formula	symmetry	method	result
CaMgS2	Cmcm	LDA	electron effective mass 0.55 m_e
K6H4IBr	C2/m	PET-OMat-S (machine-learned potential)	volume 29.6 Å³/atom